Compound & Symmetry & experiment & Method & Remark & Calculated band gap [eV] \\
\hline
InF3 & R-3c & band gap = 8.2 eV & optB88-vdW & - & 3.8 \\
ordered Ga0.75Al0.25Sb & No. 25 & - & HSE06@PBE & doubtful: the step to a band edge, which was taken from another method's bands, may not hold here & 0.9 \\